Computed values

La2Ir3AgAs4 (space group P-4m2) by r2SCAN -> plasma frequency 3.59 eV, rms Fermi velocity 4.48 ×10⁵ m/s, resistivity times mean free path 19.4 ×10⁻¹⁶ Ω m², lowest plasma frequency 2.74 eV, highest plasma frequency 3.94 eV, resistivity times mean free path along best axis 15.8 ×10⁻¹⁶ Ω m²
Y4NiBi (space group P21/m) by r2SCAN -> plasma frequency 1.80 eV, rms Fermi velocity 2.47 ×10⁵ m/s, resistivity times mean free path 40.6 ×10⁻¹⁶ Ω m², lowest plasma frequency 1.60 eV, highest plasma frequency 2.01 eV, resistivity times mean free path along best axis 34.2 ×10⁻¹⁶ Ω m²